First-principles data

surface reaction H2O(ads) + Br(ads) → HBr(ads) + OH(ads) on Mo(111) by rev-vdW-DF2 (remark: not checked against measurements) → energy change of the surface reaction, each species adsorbed on its own 1.43 eV
Si0.5Ge0.5(100)-(2×1), with one H on each dimer atom, surface Si atom (bonded to H, Si and Ge, and to Cl of the adsorbate; level with the adsorbate-free surface's top heavy atom) beside reacted GeCl4 (split into Cl3Ge (on Ge) and Cl (on Si)), coverage 0.82 per nm² by PBEsol ΔSCF on r2SCAN+rVV10 geometries (remark: its lab check passed, but had no case like this; one random arrangement of the alloy; other products may be lower) → Si 2p3/2 binding energy (referenced to the vacuum level of the adsorbate-free surface, calibrated to one measured line) 104.97 eV, EB(Si 2p3/2) − EB(substrate Si 2p3/2) 0.89 eV
In-Ga-Zn oxide (amorphous, 2:1:3 metal atomic ratio), O atom (bonded to 1 In and 2 Zn; 2.94 Å from the defect) at interstitial H (charge -1; as H on metal; nearest metals Ga at 1.7 Å, Zn at 2.0 Å, Zn at 2.4 Å, Zn at 2.8 Å and Zn at 3.2 Å) by HSE06 on r2SCAN geometries (remark: such values missed their lab check; a learned potential made the glass; usually not the lowest form at this charge) → nuclear quadrupole coupling constant C_Q of ¹⁷O 4.66 MHz
a-HfO2 with OH coverage of 6.7 nm⁻², C atom (bonded to 3 F and C; C-F 1.33 to 1.35 Å, C-C 1.54 Å) of intact adsorbed hexafluoroacetylacetone (enol), surface coverage 0.84 nm⁻² by r2SCAN on r2SCAN+rVV10 geometries (remark: one small patch, and a learned potential made the glass; at best metastable, as a reacted form is lower; a bond of the surface opens) → atoms-in-molecules (AIM) charge on C in the ground state 1.84 e, atoms-in-molecules (AIM) charge on C with the core vacancy present and its charge counted 0.91 e, extra electrons in the adsorbate's Bader volumes with the core hole relative to the ground state (overestimate of charge transfer) 0.19
the gas-phase dissociative electron attachment e⁻ + ZnMe(NCO) → Zn(NCO)⁻ + CH3 by B2GP-PLYP-D3(BJ)//ωB97X-D3(BJ) (remark: not checked against measurements) → Eth (thermochemical, 0 K) 1.04 eV
wurtzite AlN with Si on 6.25% of the cation sites and compensating vacancies on 2.08% of the cation sites, (0001) film at 0% biaxial strain, one quasi-random Al44Si3N48 cell by DFT-r2SCAN (remark: not checked against measurements) → stiffened longitudinal acoustic velocity along c 11.08 km/s
the reaction RuCl(CO)* → RuCl* + CO* on Al-terminated RuAl(100) by r2SCAN+rVV10//rev-vdW-DF2 (remark: this method puts whole depositions too far uphill) → energy change of the surface reaction, each species adsorbed on its own 1.44 eV
gaseous Mo(O)Me⁻, triplet, anion of: methyloxomolybdenum by B2GP-PLYP-D3(BJ)//ωB97X-D3(BJ) (remark: the singlet is spin-contaminated, so the true gap is probably about twice this; a ground state's spin is unsure; spin-contaminated) → singlet–triplet electronic energy gap (ES − ET) 0.26 eV
*CH3C → *CH2C + *H on TaSi2(10-12) (Si-terminated) by rev-vdW-DF2 (remark: this method missed its lab check) → reaction barrier measured from the adsorbed reactant 0.84 eV
inward diffusion of O at the Si-terminated CoSi2(111) surface, 2.0 O atoms/nm², from its most stable site on the surface to that up to 2.58 Å deep by r2SCAN+rVV10 on rescaled rev-vdW-DF2 geometries (remark: not checked against measurements; the thin clean slab is slightly more stable with its upper planes slid) → overall ΔE‡ (no ZPE correction) 2.21 eV
[Pt(NH3)3(H2O)]2+ cation in aqueous media, S = 0 state in square-planar geometry by B3LYP-D4/C-PCM with 12 explicit outer waters → average Pt–NH3 bond length 2.058 Å, mean platinum–oxygen distance for inner-sphere water ligands 2.078 Å, number of hydrogen bonds accepted from the solute by outer-shell water molecules 6, number of HOH···solute hydrogen bonds from the outer waters 1
I-covered NiAl(110) at a coverage of 1.1 I atoms/nm², starting from the clean surface, 0.92 nm^2 surface supercell by r2SCAN+rVV10 → mean atoms-in-molecules (AIM) charge by Bader partitioning for added I with Ni coordination number 2 -0.45 e, mean I-Ni bond distance for added I coordinated to 2 Ni 2.639 Å